Calculated properties

When a freestanding sheet of Hf₃ZrS₈ [P2/m, monoclinic] (2-layer) is calculated with PBE+D3(BJ), the mean distance to the nearest neighbour is 2.544 Å, the height between the outermost atoms is 8.700 Å and the mean spacing of the layers is 5.779 Å.

We ran DFT (PBE) on the (100) surface of HfTiO4 [P-421m] (9.5 Å film) and found that its mean distance to the nearest neighbour is 1.899 Å, its distance between the film's outermost nuclei is 9.214 Å and its shortest distance between two atoms is 1.813 Å.

When a freestanding sheet of β-GaS (number of layers: 1) is calculated with PBE+D3(BJ), the mean distance to the nearest neighbour is 2.343 Å, the height between the outermost atoms is 4.641 Å and the lattice constant a is 3.587 Å.

We ran rev-vdW-DF2 on a freestanding sheet of SnGeSb₄Te₈ [C2/m, monoclinic] (number of layers: 1) and found that its mean distance to the nearest neighbour is 3.018 Å, its height between the outermost atoms is 11.07 Å, its lattice constant a is 4.300 Å and its lattice constant b is 7.466 Å.

When the (001) surface plane of Co₃Al₄ [C2/m, monoclinic] (13.5 Å thick film) is calculated with DFT (PBEsol), the mean distance to the nearest neighbour is 2.364 Å, the distance between the film's outermost nuclei is 11.89 Å and the shortest distance between two atoms is 2.329 Å.

When the (10-10) surface of Mo3CP2 [R32] (9.4 Å film) is calculated with DFT (PBEsol), the mean distance to the nearest neighbour is 2.242 Å, the distance between the film's outermost nuclei is 8.442 Å and the shortest distance between two atoms is 1.983 Å.

When a film, in (001) orientation, of CsI (~12 Å thick, outermost Cs replaced by K) is calculated with DFT (r2SCAN), the mean distance to the nearest neighbour is 3.671 Å, the height between the outermost atoms is 7.552 Å and the distance from a replaced site to the nearest atom of the rest of the film is 3.565 Å.

We ran DFT (PBEsol) on the (001) surface plane of rock-salt PbS (11.8 Å thick film) and found that its mean distance to the nearest neighbour is 2.720 Å, its distance between the film's outermost nuclei is 8.752 Å and its shortest distance between two atoms is 2.713 Å.